| crystal | symmetry | method | energy of mixing from Pt2P3N and Pt2AsP3 in the P21 structure [meV/atom] |
|---|---|---|---|
| triclinic Pt4AsP6N | P1, no. 1 | HSE06 | 46.12 |